Calculated properties

TiVC$_{2}$ (space group R-3m); r²SCAN, for its lowest face; surface formation energy per unit area 1.52 J m⁻²; WF 4.11 eV
RbSc$_{2}$Hf$_{4}$B$_{10}$O$_{2}$ (space group P3m1); r²SCAN, for its lowest face; surface formation energy per unit area 0.22 J m⁻²; WF 2.61 eV
Bi$_{2}$Ge$_{3}$Te$_{6}$ (space group R-3m); r²SCAN+rVV10, for its lowest face; surface formation energy per unit area 0.16 J m⁻²; surface IP 5.05 eV
Mg$_{7}$Nb$_{18}$O$_{36}$ (space group Pm); r²SCAN, for its lowest face; surface formation energy per unit area 0.61 J m⁻²; WF 4.81 eV
Zr3N4 (space group C2/m); r²SCAN, for its lowest face; surface formation energy per unit area 1.10 J m⁻²; surface IP 5.44 eV
ScZr$_{3}$N$_{4}$ (space group Pm-3m); r²SCAN, for its lowest face; surface formation energy per unit area 1.54 J m⁻²; WF 1.99 eV
LiCa2YSeS3 (space group Pnma); r²SCAN, for its lowest face; surface formation energy per unit area 0.48 J m⁻²; surface IP 5.21 eV
BaCaLa$_{6}$Sc$_{4}$Mg$_{4}$Ge$_{8}$H$_{6}$ (space group P4mm); r²SCAN, for its lowest face; surface formation energy per unit area 0.33 J m⁻²; WF 2.04 eV
Ba$_{2}$Ge$_{3}$Si (space group P-3m1); r²SCAN+rVV10, for its lowest face; surface formation energy per unit area 0.64 J m⁻²; WF 3.15 eV
La$_{5}$Si$_{4}$ (space group P4$_{1}$2$_{1}$2); r²SCAN, for its lowest face; surface formation energy per unit area 0.91 J m⁻²; WF 2.72 eV
Sr$_{3}$InNb$_{8}$O$_{16}$ (space group P2$_{1}$/m); r²SCAN, for its lowest face; surface formation energy per unit area 0.06 J m⁻²; WF 4.56 eV
Cu$_{2}$MgGeSe$_{4}$ (space group I-42m); r²SCAN, for its lowest face; surface formation energy per unit area 0.33 J m⁻²; surface IP 5.01 eV
AgAl2O4 (space group P21/m); r²SCAN, for its lowest face; surface formation energy per unit area 0.30 J m⁻²; surface IP 6.22 eV
CrSe2 (space group Fd-3m); r²SCAN+rVV10, for its lowest face; surface formation energy per unit area 0.58 J m⁻²; WF 5.68 eV
YCuO$_{2}$ (space group P2$_{1}$/m); r²SCAN+U, for its lowest face; surface formation energy per unit area 0.37 J m⁻²; surface IP 5.15 eV
Ti$_{2}$Ge$_{3}$N (space group P6$_{3}$/mmc); PBEsol, for its lowest face; surface formation energy per unit area 0.54 J m⁻²; WF 4.81 eV
RbBa4Nb13O22 (space group I4mm); r²SCAN, for its lowest face; surface formation energy per unit area 0.32 J m⁻²; WF 1.30 eV
W3SbSe5 (space group Cm); r²SCAN+rVV10, for its lowest face; surface formation energy per unit area 0.22 J m⁻²; WF 5.20 eV
TaV$_{4}$W$_{17}$PbAs (space group I4mm); r²SCAN, for its lowest face; surface formation energy per unit area 0.13 J m⁻²; WF 4.55 eV
UB$_{6}$O$_{12}$ (space group R-3); r²SCAN, for its lowest face; surface formation energy per unit area 0.40 J m⁻²; surface IP 8.04 eV
CsRbY2Ti3O10 (space group P-1); r²SCAN, for its lowest face; surface formation energy per unit area 0.06 J m⁻²; surface IP 2.89 eV